1. SiO$_2$(101) (α-cristobalite, 4.9 NH$_2$/nm²), band of the symmetric N-H stretch of weakly hydrogen-bonded NH2 bonded to Hf and Si (one mode per cell) at the reacting site after the step N-H* + HfCl4 → N-HfCl3* + HCl, computational cell 1.6 nm² in area: PBEsol (remark: such values missed their lab check in r2SCAN+rVV10; one of several forms of this termination; the product may have lower forms) harmonic wavenumber 3259 cm-1